First-principles data

crystal, system, method, shortest Hf-Rh distance from the solute [Å], Bader charge of the Hf solute [e], Voronoi volume of the Hf solute [Å³]
hafnium impurity at the CSL Σ3 (112)[1-10] symmetric tilt boundary in face-centred cubic rhodium, "most stable site, one solute atom per 0.71 nm²", r2SCAN, 2.63, 1.82, 15.9